S_O (next to 3 Ga) in ZnGa₂GeO₆ [P-3m1, #164] (1 in 24) was studied in hybrid DFT (HSE06), where its calculated widest gap near the Fermi level equals 1.216 eV and its calculated gap between filled and empty levels equals 1.216 eV.
The (10-10) surface of Sc6PtTe2 [P-62m] (13.4 Å film) was studied in DFT-PBEsol, where its work function equals 3.4 eV.
Within v2-sregTM, Hf_W in W₂Fe₃Si [P6₃/mmc, #194] (25% Hf) is found to have a density of states within about 0.4 eV of the Fermi level of 0.860 states/eV per atom, a spin polarisation near the Fermi level of -14.89 %, a net spin moment of the cell of 9.442 μB and a largest spin moment on one atom of 1.636 μB.
ScZr2Au6 [C2/m] was studied in DFT (r2SCAN), where its lattice constant a equals 5.005 Å, its lattice constant b equals 15.52 Å, its lattice constant c equals 5.012 Å, its density equals 13.83 g/cm³, its mean distance to the nearest neighbour equals 2.875 Å and its β of the conventional cell equals 119.6 °.